hexagonal 2H-WS₂ (P63/mmc) with S sites 1% occupied by F (3.7×10²⁰ dopants/cm³), bulk layered, fixed cell of the undoped crystal (r2SCAN+rVV10), periodic neutral dopants, mirror-only m site, SOC excluded
functional: LAK on r2SCAN+rVV10 geometries
remark: not checked against measurements; another form is close in energy, and other methods may prefer it
energy of the conduction valley at 0.25 of the way from K to H relative to the band edge (undoped host): 0.164 eV
change on doping in the energy of the conduction valley at 0.25 of the way from K to H relative to the band edge: 0.006 eV

In-Ga-Zn oxide (amorphous, 2:1:3 metal atomic ratio), O atom (bonded to 2 In, 1 Ga and 1 Zn; 2.71 Å from the defect) at an O vacancy holding one H (charge -1; as H on metal; the missing O was bonded to 2 In and 2 Zn; nearest metals Zn at 1.8 Å, Zn at 1.9 Å, In at 2.4 Å, In at 3.1 Å and Zn at 3.5 Å)
functional: HSE06 on r2SCAN geometries
remark: such values missed their lab check; a learned potential made the glass; the structure isn't a minimum in HSE06; it may ionize in a larger cell; metals trap two of the electrons, and in HSE06 such forms are almost never as stable as charge +1
quadrupole coupling C_Q of ¹⁷O: -2.63 MHz

amorphous In-Zn mixed oxide with a molar In-to-Zn ratio of 1:2, O atom (bonded to 2 In and 2 Zn at 1.97 to 2.25 Å), pristine structure from quench run 6
functional: HSE06 on r2SCAN geometries
remark: such values missed their lab check; a learned potential made the glass
quadrupole coupling C_Q of ¹⁷O: 5.82 MHz

oxygen vacancy with 2 incorporated chlorine atoms near the interface of amorphous SiO₂ on amorphous InGaZnO₄, in the amorphous InGaZnO₄, 1.3 Å away from interface 1
functional: TASK
remark: one site in one model; a metastable level in HSE06; the glass itself may hold the carrier; its depth differs with its charge; the same calculation in HSE06 missed its lab check
transition level above valence band of amorphous InGaZnO4 (+1/0): 0.19 eV